DFT results

compound  symmetry  theory  remark  formation energy per atom [eV/atom]  measured
Mn4Fe3Pd  Fmmm  RPA@PBEsol  doubtful: it includes the strain energy of another functional's geometry  0.1  -
Co4Pt4Ni  I4/mmm  r2SCAN meta-GGA  doubtful: it includes the strain energy of another functional's geometry  -0.1  -
TaTiP  Pnma  r2SCAN meta-GGA  -  -1.0  -
dolomite-type CdMgC2O6  R-3  HSE06 hybrid DFT  doubtful: it includes the strain energy of another functional's geometry  -1.8  -
CuMn2InTe4  I-42m  r2SCAN meta-GGA  -  -0.5  -
C10H4Cl2N4S4  P21/c  DFT-LDA  doubtful: it includes the strain energy of another functional's geometry  0.0  -
TaZr2SiGe  Pmc21  PET-MAD-S 1.6 (machine-learned potential)  -  -0.8  -
MnS2  Fmm2  rev-vdW-DF2  doubtful: it relaxed to a cell whose proportions differ from the given one's by over 8%  -0.6  MnS2 (hauerite, Pa-3): formation enthalpy -223.8 kJ/mol, or -0.7732 eV/atom (298 K)